Calculated properties

| Compound | Symmetry | Case | Theory | Remark | Result | experiment |
|---|---|---|---|---|---|---|
| C₈H₈Br₄ | P2₁/c | at a pressure of 1.5 GPa | rVV10 | doubtful | m_e* 2.07 m₀ | - |
| Ni₂ZnSi₂ | C2/m | - | r2SCAN | - | ⟨d⟩ from the Ni site to its 9 NNs 2.445 Å | - |
| SrPbLa2CoTe2O12 | R3 | - | r2SCAN | - | m_e* 4.10 m₀ | - |
| Sb₂S₃ | R3̄c | - | PBEsol | doubtful: it relaxed to a cell whose proportions differ from the given one's by over 8% | ΔH_f -0.2 eV atom⁻¹ | Sb2S3 (stibnite, Pnma): formation enthalpy -151.4 kJ/mol, or -0.3138 eV/atom (298.15 K) |